DFT results

Task: estimate the ωB97M-V//ωB97X-D3(BJ) result for the gas-phase dissociation GaEtCl2⁻ → GaCl2 + C2H5⁻ (remark: not checked against measurements).
Answer: dissociation energy at 0 K 4.42 eV

Task: estimate the ωB97M-V//ωB97X-D3(BJ) result for the gas-phase fragmentation of the rearranged CuHF⁺ cation to F⁺ and neutral CuH (remark: not checked against measurements).
Answer: dissociation energy at 0 K 13.67 eV

Task: estimate the ωB97M-V//ωB97X-D3(BJ) result for the gas-phase dissociation TiF4(OMe2)⁺ (in loosely held pieces) → TiF4⁺ + Me2O (remark: not checked against measurements).
Answer: dissociation energy at 0 K 4.86 eV

Q: What does ωB97M-V//ωB97X-D3(BJ) give for the gas-phase dissociation SiH3(nBu)⁺ → SiH3 + nBu⁺ (rearranged) (remark: not checked against measurements)?
A: The dissociation energy at 0 K is 1.10 eV.

Task: estimate the ωB97M-V//ωB97X-D3(BJ) result for the gas-phase dissociation GeCl2Br2⁺ → GeCl2Br⁺ + Br (remark: not checked against measurements).
Answer: dissociation energy at 0 K 0.91 eV

Q: What does ωB97M-V//ωB97X-D3(BJ) give for the gas-phase dissociation PH(NH2)⁻ → P(NH2)⁻ + H (remark: not checked against measurements)?
A: The dissociation energy at 0 K is 3.23 eV.

Q: What does ωB97M-V//ωB97X-D3(BJ) give for the gas-phase dissociation CF3OCF=CF2⁺ → CF3OCFCF + F⁺ (parent molecule: perfluoro(methyl vinyl ether)) (remark: not checked against measurements)?
A: The dissociation energy at 0 K is 13.55 eV.

Q: What does ωB97M-V//ωB97X-D3(BJ) give for the gas-phase dissociation Ir(O2CH)2⁺ → Ir(O2CH) + O2CH⁺ (rearranged) (remark: not checked against measurements; a ground state's spin is unsure)?
A: The dissociation energy at 0 K is 3.77 eV.

Task: estimate the ωB97M-V//ωB97X-D3(BJ) result for the gas-phase dissociation ZrCp(NMe2)3⁻ → Zr(NMe2)3⁻ + Cp (remark: not checked against measurements; the ion is at best metastable).
Answer: dissociation energy at 0 K 3.94 eV

Task: estimate the ωB97M-V//ωB97X-D3(BJ) result for gas-phase OH elimination from TaF$_{3}$(OH)⁻ yielding TaF$_{3}$⁻ (remark: not checked against measurements).
Answer: dissociation energy at 0 K 5.52 eV

Task: estimate the ωB97M-V//ωB97X-D3(BJ) result for C$_{2}$F⁻(g) → C2(g) + F⁻(g) (parent molecule: fluoroethynyl radical) (remark: not checked against measurements; unsure, as CCSD(T) disagrees).
Answer: dissociation energy at 0 K 4.84 eV

Q: What does ωB97M-V//ωB97X-D3(BJ) give for the gas-phase dissociation In(OMe)2⁺ → In(OMe)⁺ + OCH3 (remark: not checked against measurements)?
A: The dissociation energy at 0 K is 1.89 eV.

Q: What does ωB97M-V//ωB97X-D3(BJ) give for the gas-phase dissociation As(O)H⁺ (rearranged) → AsO⁺ + H (remark: not checked against measurements)?
A: The dissociation energy at 0 K is 2.77 eV.

Task: estimate the ωB97M-V//ωB97X-D3(BJ) result for the gas-phase dissociation ZnEt(NiPr2)⁺ → Zn(NiPr2)⁺ + C2H5 (remark: not checked against measurements; a ground state's spin is unsure).
Answer: dissociation energy at 0 K 3.01 eV

Task: estimate the ωB97M-V//ωB97X-D3(BJ) result for the gas-phase dissociation MoMe2⁺ → MoMe⁺ + CH3 (remark: not checked against measurements).
Answer: dissociation energy at 0 K 2.20 eV

Q: What does ωB97M-V//ωB97X-D3(BJ) give for the gas-phase dissociation TaEtCl2⁻ → TaEtCl⁻ + Cl (remark: not checked against measurements; a ground state's spin is unsure)?
A: The dissociation energy at 0 K is 5.02 eV.

Q: What does ωB97M-V//ωB97X-D3(BJ) give for SnCl$_{2}$Br$_{2}$⁻(g) → SnCl$_{2}$Br(g) + Br⁻(g) (remark: not checked against measurements)?
A: The dissociation energy at 0 K is 2.26 eV.

Q: What does ωB97M-V//ωB97X-D3(BJ) give for NH$_{2}$ elimination from gaseous WF$_{3}$(NH$_{2}$)⁺ yielding WF$_{3}$⁺ (remark: not checked against measurements; a ground state's spin is unsure; spin-contaminated)?
A: The dissociation energy at 0 K is 4.36 eV.

Task: estimate the ωB97M-V//ωB97X-D3(BJ) result for the gas-phase dissociation MoCp(OH)2⁺ → MoCp(OH) + OH⁺ (remark: not checked against measurements; a ground state's spin is unsure).
Answer: dissociation energy at 0 K 10.51 eV

Q: What does ωB97M-V//ωB97X-D3(BJ) give for the gas-phase dissociation SiH2(nBu)⁻ → SiH2⁻ + nBu (remark: not checked against measurements)?
A: The dissociation energy at 0 K is 2.85 eV.

Q: What does ωB97M-V//ωB97X-D3(BJ) give for the gas-phase dissociation Rh(NH2)(chd)⁻ → Rh(chd) + NH2⁻ (chd: 1,3-cyclohexadiene) (remark: not checked against measurements)?
A: The dissociation energy at 0 K is 3.10 eV.

Q: What does ωB97M-V//ωB97X-D3(BJ) give for the gas-phase dissociation Hhfac⁺ → CF3C(OH)CHCO⁺ + CF3 (parent molecule: hexafluoroacetylacetone (enol)) (remark: not checked against measurements)?
A: The dissociation energy at 0 K is 0.43 eV.

Task: estimate the ωB97M-V//ωB97X-D3(BJ) result for gas-phase SiH$_{3}$ elimination from As(SiH$_{3}$)$_{2}$⁻ yielding As(SiH$_{3}$)⁻ (remark: not checked against measurements).
Answer: dissociation energy at 0 K 3.28 eV

Q: What does ωB97M-V//ωB97X-D3(BJ) give for the gas-phase dissociation Fe(PF3)2⁺ → Fe(PF3)⁺ + PF3 (remark: not checked against measurements)?
A: The dissociation energy at 0 K is 1.23 eV.